{"formula": "adsorbed Ag monomer on compressively strained Cu(110) (3%, biaxial)", "xc": "transition-state theory on r2SCAN+rVV10", "remark": "not checked against measurements", "k_hop,2 per path, second-easiest direction (T = 25 °C) [s⁻¹]": 0.0012, "k_hop,2 per path, second-easiest direction (T = 100 °C) [s⁻¹]": 1.5, "k_hop,2 per path, second-easiest direction (T = 250 °C) [s⁻¹]": 4900, "k_hop,2 per path, second-easiest direction (T = 400 °C) [s⁻¹]": 440000}